formula	case	functional	remark	result
Si(100)-(2×1), with one Cl on each dimer atom, then modified (Cl replaced by F: 6.8 per nm²)	recoil ejection of F from the surface, kick along the outward normal to the F atom, which has 1 F-Si bond to the surface and is outermost, 1.18 nm² cell at 0 K	r2SCAN+rVV10 on r2SCAN geometries	the same calculation in r2SCAN missed its lab check on differences between elements' cohesive energies	vertical dissociation energy for removing a neutral fluorine atom at fixed geometry 5.76 eV
α-quartz SiO2(0001) with 9.7 geminal silanols per nm²	recoil ejection of O from the surface, O bonded to 2 Si atoms of the slab and 1.51 Å lower than the highest atom, initial velocity along the outward normal, 1.44 nm² supercell, T = 0 K	r2SCAN+rVV10 on r2SCAN geometries	not checked against measurements	vertical dissociation energy for removing a neutral oxygen atom at fixed geometry 9.65 eV